Simulation summary

formula	case	functional	remark	infrared band strength per cell for out-of-plane polarisation [km/mol]
(2×1) reconstruction of clean Si(001)	band of the bend of SiH bonded to C and two Si (mixed with the skeletal bend at C bonded to four Si; antisymmetric Si-C stretch of C bonded to four Si; the lower in wavenumber of 2 such; 2 modes per cell) at the reacting site after the step SiH2Cl2(g) → SiHCl2* + H* (at the two atoms of one dimer (bare Si and bare C)), 2.4 nm² supercell	r2SCAN+rVV10	not checked against measurements; this method's intensities are noisy on Si and Ge, and weak ones by twofold or more; the product may have lower forms; less sure, as it couples to atoms that were held	0.0
α-cristobalite SiO2(101) slab bearing 4.9 single silanols (≡Si-OH) per square nanometer of surface	band of the O-H stretch of weakly hydrogen-bonded OH bonded to Si (3 modes per cell) at the reacting site after the step O-H* + SiMe3Cl → O-SiMe2Cl* + CH4, 1.6 nm² supercell	r2SCAN+rVV10	not checked against measurements; the product may have lower forms	200